Computed values

CoSi2 (No. 225), V(Co)-Mo(i) associate, in a hole beside the vacant site / LAK + defect scattering theory (remark: not checked against measurements) / dilute-limit defect resistivity per at.% 24.5 μΩ cm per at.%